{"formula": "D019 Ni3Al (10-10) surface", "case": "8.7-Å-thick slab", "xc": "PBEsol", "theoretical band gap [eV]": 0.00, "observed": "bulk Ni3Al (phase not stated): band gap = 0 eV (metallic, no gap)"}